Simulation summary

According to r2SCAN+rVV10, an I atom (in I3Ti; bonded to Ti) of reacted TiI4 (split into I3Ti (on Co and Si) and I (on Co and Si)) on adsorbate-free CoSi2(111) cut to expose an intact Si-Co-Si sandwich layer (surface coverage 0.91 nm⁻²) (remark: other products may be lower) has an I-Ti bond distance of 2.63 Å and a height relative to the topmost heavy atom of the surface before adsorption of 3.4 Å.

According to r2SCAN+rVV10, an I atom (bonded to Ti, and to 3 Ir of the surface) of intact adsorbed TiI4 on bare Ir(111) (coverage 0.98 per nm²) (remark: partly dissociated, with a bond stretched by over 18%; at best metastable, as a reacted form is lower) has an I-Ti bond distance of 2.98 Å, a shortest I–Ir bond length to the surface of 2.76 Å, a length of the longest bond from iodine to surface iridium of 3.07 Å and a height relative to the topmost heavy atom of the surface before adsorption of 2.4 Å.